## anatase titanium(IV) oxide, Al_{i}, dopant-favourable growth limit, μ_Al − μ_Al(elemental) = -2.28 eV
r2SCAN with HSE06 band edges results
remark: a lower state may be missing; not checked against measurements
E_f(q = +3, EF = E_VBM): -10.11 eV
formation energy (EF = Eg/2): -4.66 eV